[HSE06] Ba3ScNb2O9 in P-3m1: density of states N(E) averaged over approximately EF ± 0.4 eV = 0.195 states/eV per atom
[PBEsol] Fe6Co2PdNi3 in P2/m, monoclinic, Ni_Fe^0 (next to 3 Co, 4 Fe, 3 Ni and 2 Pd), 24 atoms per supercell: density of states N(E) averaged over approximately EF ± 0.4 eV = 0.970 states/eV per atom, total spin moment ms of the cell = 39.98 Bohr magnetons, maximum atom-resolved spin moment = 2.703 Bohr magnetons
[r2SCAN] Nb5Te4 in I4/m, tetragonal, Ga_Nb (12-fold site), substituted fraction x = 1/25: density of states N(E) averaged over approximately EF ± 0.4 eV = 0.412 states/eV per atom
[r2SCAN] Sr2Rh3AgSb4 in P-4m2, tetragonal, Ru_Rh (4-fold site), 16.7% Ru-doped: density of states N(E) averaged over approximately EF ± 0.4 eV = 0.533 states/eV per atom, spin polarisation of the electronic states near the Fermi level = -2.18 %, maximum atom-resolved spin moment = 1.023 Bohr magnetons